Within PBEsol+D3, GeSiO4 (C2221) is found to have a calculated maximum bandgap in the neighbourhood of the Fermi energy of 4.369 eV and a calculated highest occupied to lowest unoccupied eigenvalue gap of 4.369 eV.